DFT-PBEsol run on intermetallic Mg4Zn3 (P6/mmm), V_{Zn}^{0}, 42-atom simulation cell finished: density of states within about 0.4 eV of the Fermi level = 0.338 states/eV per atom
DFT-r2SCAN run on Sr6SeTe5 (C2/m), (010) face, thickness t = 20.8 Å finished: surface energy = 0.63 J/m2
DFT-PBEsol run on lanthanum yttrium lutetium oxide La2YLuO6 (P2_1/c), Eu_{La}, site fraction 1/8 finished: substitution energy = 1.69 eV
HISS run on Y4SiSbTe2 (P2/m), Si_{Te}^{0} (site 1 of 2), 32-atom simulation cell finished: density of states within about 0.4 eV of the Fermi level = 0.166 states/eV per atom
DFT-r2SCAN run on Cd2Zn2Se3Te (Pm), Tl_{Cd} (next to 4 Se), x_Tl = 25% finished: calculated widest gap near the Fermi level = 0.212 eV, calculated gap between filled and empty levels = 0.000 eV
OFR2 run on scandium indium gallium nitride ScInGaN3 (C2), V_{In}^{0} (site 1 of 2), 36-atom simulation cell (remark: doubtful: the moment doesn't fit the electron count, so bands are partly filled on this k-mesh) finished: net spin moment of the cell = 1.77 μB, largest spin moment on one atom = 0.251 μB
DFT (LDA) run on Pd2AgSn (P4/mmm) finished: density of states within about 0.4 eV of the Fermi level = 0.460 states/eV per atom
DFT-HSE06 run on CdHgS2 (P3m1), (11-20) surface, 4.1 Å film finished: ionization energy = 6.37 eV